DFT results

Compound; Symmetry; System; Theory; Remark; Result
Mn2Co3Ge; P-3m1; -; MACE-MPA-0 (machine-learned potential); -; lowest optical phonon at the zone centre (negative if imaginary) 136.3 cm⁻¹
C6H10N2O4; Ibam; at 1.5 GPa; r²SCAN+D3(BJ); -; lowest optical phonon at the zone centre (negative if imaginary) 76.94 cm⁻¹
Ca2Rh; Pnma; -; PET-OMat-S (machine-learned potential); -; lowest optical phonon at the zone centre (negative if imaginary) 44.79 cm⁻¹
Sc2Cu2Al2InSn; Cmmm; -; PBEsol; -; lowest optical phonon at the zone centre (negative if imaginary) 66.10 cm⁻¹
BaSr₂CaSn₂Ti₂O₁₂; R3m, no. 160; -; MACE-MPA-0 (machine-learned potential); -; lowest optical phonon at the zone centre (negative if imaginary) -184.1 cm⁻¹
AgCu₃; Pmmn, no. 59; -; PBEsol; -; lowest optical phonon at the zone centre (negative if imaginary) 66.74 cm⁻¹
LuIn₂BiTe₄; P2/m, no. 10; -; PET-OMat-S (machine-learned potential); -; lowest optical phonon at the zone centre (negative if imaginary) 27.67 cm⁻¹
NbTiMoCo; P4mm, no. 99; -; PET-OMat-S (machine-learned potential); -; lowest optical phonon at the zone centre (negative if imaginary) 99.45 cm⁻¹
B6As5Sb; Pm; -; PET-OMat-S (machine-learned potential); -; lowest optical phonon at the zone centre (negative if imaginary) 103.4 cm⁻¹
KTlBr₂; R3̄m, no. 166; -; N12; -; "lowest optical phonon at the zone centre (negative if imaginary) 42.35 cm⁻¹; mean electronic relative permittivity 3.301; long-wavelength refractive index (mean over directions) 1.817; birefringence (extraordinary less ordinary index) -0.049"
Ru₂CoSn; F4̄3m, no. 216; -; PET-OMat-S (machine-learned potential); -; lowest optical phonon at the zone centre (negative if imaginary) 147.5 cm⁻¹
WTi₂O₆; C2, no. 5; -; MACE-MPA-0 (machine-learned potential); doubtful: it relaxed to a cell whose proportions differ from the given one's by over 8%; lowest optical phonon at the zone centre (negative if imaginary) 49.22 cm⁻¹
RhB; P63/mmc; -; MACE-MPA-0 (machine-learned potential); -; lowest optical phonon at the zone centre (negative if imaginary) 170.1 cm⁻¹
Ta₄RhSi; I422, no. 97; -; MACE-MPA-0 (machine-learned potential); -; lowest optical phonon at the zone centre (negative if imaginary) 84.62 cm⁻¹
Ti₅Cu₇; P3̄m1, no. 164; -; EAM (force field); -; lowest optical phonon at the zone centre (negative if imaginary) 33.51 cm⁻¹
YCuO₃; Pbcm, no. 57; -; MACE-MPA-0 (machine-learned potential); -; lowest optical phonon at the zone centre (negative if imaginary) 76.64 cm⁻¹
Ag₆Pd; R3̄, no. 148; -; HSE06; -; lowest optical phonon at the zone centre (negative if imaginary) 87.28 cm⁻¹
CsNa₂AsSe₄; I4̄2m, no. 121; -; PET-MAD-S 1.6+D3(BJ) (machine-learned potential); -; lowest optical phonon at the zone centre (negative if imaginary) 30.45 cm⁻¹
NaSnH; P2₁/m, no. 11; -; PET-OMat-S (machine-learned potential); -; lowest optical phonon at the zone centre (negative if imaginary) 77.88 cm⁻¹
Pt2NiGe3; R3m; -; PET-OMat-S (machine-learned potential); -; lowest optical phonon at the zone centre (negative if imaginary) 42.15 cm⁻¹
Ag₂PdO₂; Immm, no. 71; -; LDA; -; lowest optical phonon at the zone centre (negative if imaginary) 34.34 cm⁻¹
Ni₅InP; P4/mmm, no. 123; -; SevenNet-l3i5 (machine-learned potential); -; lowest optical phonon at the zone centre (negative if imaginary) 119.6 cm⁻¹
NaUO3; Pm-3m; -; SevenNet-l3i5 (machine-learned potential); -; lowest optical phonon at the zone centre (negative if imaginary) -61.95 cm⁻¹
Sn₅SiGe₆; P3m1, no. 156; -; PET-OMAD-S (machine-learned potential); -; lowest optical phonon at the zone centre (negative if imaginary) 26.01 cm⁻¹